Within r2SCAN+rVV10, RbHoS2 (0001) (R-3m) on top of GaAs (111)B (F-43m) is found to have a work of separation of 0.611 J m⁻², a minimum interfacial distance of 2.23 angstrom and an interface dipole potential of -4.89 eV. Within r2SCAN+rVV10 with HSE06 band edges, CuInTe2 (001) (I-42d) covered by ZrN (100) (Fm-3m) (remark: this method failed a lab check: a barrier's change between two metals on one substrate) is found to have a barrier height ΦBn of 0.732 eV and a barrier height ΦBp of 0.0992 eV. Within r2SCAN+rVV10, Cu (100) (Fm-3m) on top of CsPbBr3 (100) (Pm-3m) (remark: this method failed a lab check: work of separation) is found to have a work of separation of 0.747 J m⁻². Within r2SCAN+rVV10, Fm-3m LaS(100) on Ia-3 Lu2O3(110) is found to have a minimum interfacial distance of 2.47 angstrom and an interface dipole potential of 0.630 eV. the Al0.125Ga0.875As0.4375P0.5625/In0.1875Al0.125Ga0.6875As heterojunction grown on GaAs(001) was studied in HSE06 + SOC, where its CBM of In0.1875Al0.125Ga0.6875As relative to Al0.125Ga0.875As0.4375P0.5625 equals -0.274 eV, its VBM of Al0.125Ga0.875As0.4375P0.5625 relative to In0.1875Al0.125Ga0.6875As equals -0.246 eV, its theoretical bandgap of Al0.125Ga0.875As0.4375P0.5625 equals 1.75 eV and its theoretical bandgap of In0.1875Al0.125Ga0.6875As equals 1.23 eV. Within r²SCAN, monoclinic NaNiSbO4 [P2/c] is found to have a largest site-resolved magnetic moment of 1.62 μB, a Js of 0.00 T and a min(E_non-FM) − EFM of -4 meV per magnetic atom. BiInO3 (100) (Pna21) covered by Cr3C2 (001) (Pnma) was studied in r2SCAN+rVV10 with HSE06 band edges (remark: this method failed a lab check: a barrier's change between two metals on one substrate), where its barrier height ΦBn equals 1.30 eV and its barrier height ΦBp equals 2.54 eV. Na (110) on top of Mg-ended cubic perovskite-structured KMgF3 (001) was studied in r2SCAN+rVV10 (remark: this method failed a lab check: a work of adhesion's change between two substrates), where its work of separation equals 0.280 J m⁻², its interfacial work of adhesion (bounded above by 2γ of the metal) equals 0.278 J m⁻² and its wetting angle equals 86.7 degrees. ZrB2 (10-11) (P6/mmm) on top of AgGaTe2 (110) (I-42d) was studied in r2SCAN+rVV10 (remark: this method failed a lab check: work of separation), where its work of separation equals 1.45 J m⁻². Within r2SCAN+rVV10, P-3m1 SnSe2(0001) on P42/mnm SnO2(100) is found to have a work of separation of 0.310 J m⁻², a minimum interfacial distance of 3.05 angstrom and an interface dipole potential of -0.467 eV. monolayer MoSi2N4 on Ti(10-10) was studied in r2SCAN+rVV10 with HSE06 band edges (remark: this method failed a lab check: a barrier's change between two contacts, against spectra), where its barrier height ΦBn equals -0.0411 eV and its barrier height ΦBp equals 2.42 eV. P4/mmm K2PtCl4(100) on R3m Sb2TeSe2(0001) was studied in r2SCAN+rVV10, where its work of separation equals 0.180 J m⁻², its minimum interfacial distance equals 3.44 angstrom and its interface dipole potential equals -0.506 eV. the Be/Ge (111) contact was studied in r²SCAN, where its interfacial energy per unit area (γ_int) equals 1.32 J m⁻². Within r2SCAN+rVV10 with HSE06 band edges, Au2O3 (100) (Fdd2) covered by Sn (100) (I41/amd) (remark: this method failed a lab check: a barrier's change between two metals on one substrate) is found to have a barrier height ΦBn of 0.737 eV and a barrier height ΦBp of 1.76 eV. Within r2SCAN+rVV10 with HSE06 band edges, a BaMoO4 (101) (I41/a)/TiO2 (101) (P42/mnm) junction is found to have a VBM of BaMoO4 relative to TiO2 of -1.32 eV and a CBM of BaMoO4 relative to TiO2 of 0.831 eV. Within a dielectric-dependent hybrid + SOC, the β-Ga1.25Al0.75O3/β-Ga2O3 heterojunction grown on β-Ga1.25Al0.75O3(001) is found to have a CBM of β-Ga2O3 relative to β-Ga1.25Al0.75O3 of -0.687 eV, a theoretical bandgap of β-Ga1.25Al0.75O3 of 5.94 eV and a theoretical bandgap of β-Ga2O3 of 5.21 eV.